[PBEsol] As5AlN3P3 [P3m1]: energy of formation = 0.37 eV/atom